Au4CaMg3 [P4/mmm, no. 123] by r2SCAN+D3(BJ)+SOC → mean density of states in a window of roughly ±0.2 eV centred on E_F 0.306 states/eV per atom
Se6Sn2Zr [R-3, no. 148] by vdW-DF2 → mean density of states in a window of roughly ±0.2 eV centred on E_F 0.442 states/eV per atom
InIr2Mg [P4/mmm, no. 123] by LDA → mean density of states in a window of roughly ±0.2 eV centred on E_F 0.297 states/eV per atom, average band velocity magnitude at E_F 8.197 10⁵ m/s
GeRu5 [P-3m1, no. 164], using the Fe5Ge cell parameters by optPBE-vdW → mean density of states in a window of roughly ±0.2 eV centred on E_F 0.955 states/eV per atom
As4SbY5 [Immm, no. 71], using the Sc5SbAs4 cell parameters by AM05 → mean density of states in a window of roughly ±0.2 eV centred on E_F 0.148 states/eV per atom
HfP4Ti3 [Pm-3m, no. 221], using the HfZr3P4 cell parameters by LDA → mean density of states in a window of roughly ±0.2 eV centred on E_F 0.712 states/eV per atom
AuGaYZn2 [I-4m2, no. 119] by LDA → mean density of states in a window of roughly ±0.2 eV centred on E_F 0.488 states/eV per atom
Ga3Ge [Fm-3m, no. 225] by SCAN+rVV10 (remark: doubtful: the k-mesh, or the interpolation on it, may be too coarse) → mean density of states in a window of roughly ±0.2 eV centred on E_F 0.337 states/eV per atom, average band velocity magnitude at E_F 13.95 10⁵ m/s
MoPtAl2 [P4/mmm] by GGA-PBEsol → mean density of states in a window of roughly ±0.2 eV centred on E_F 0.660 states/eV per atom, average band velocity magnitude at E_F 3.607 10⁵ m/s, modulus of rigidity (Hill average) 66.35 GPa, VRH Young's modulus 178.7 GPa, C11 280.9 GPa, C12 134.8 GPa
Mo2RuRh3Si2 [I4mm], -0.8% uniaxial strain along [110] by LAK → mean density of states in a window of roughly ±0.2 eV centred on E_F 0.435 states/eV per atom
Ge2Ni2PdTi [P4mm, no. 99] by LDA → mean density of states in a window of roughly ±0.2 eV centred on E_F 1.088 states/eV per atom
Co2MgTa [P4/mmm, no. 123] by r²SCAN → mean density of states in a window of roughly ±0.2 eV centred on E_F 0.461 states/eV per atom, average band velocity magnitude at E_F 4.017 10⁵ m/s, spin polarisation near the Fermi level 38.67 %, maximum local spin moment 1.005 μ_B
ScTiV2P2 [I4mm] by r2SCAN+SOC → mean density of states in a window of roughly ±0.2 eV centred on E_F 0.369 states/eV per atom
As2CaLaPd2 [P-3m1, no. 164] by r2SCAN-L → mean density of states in a window of roughly ±0.2 eV centred on E_F 0.293 states/eV per atom
SrSi (strontium monosilicide) [Pnma, no. 62] by GGA-PBEsol → mean density of states in a window of roughly ±0.2 eV centred on E_F 0.326 states/eV per atom
MoN (molybdenum mononitride) [P63/mmc, no. 194], +2.4% biaxial strain in (10-10), no Poisson relaxation by optB88-vdW → mean density of states in a window of roughly ±0.2 eV centred on E_F 0.415 states/eV per atom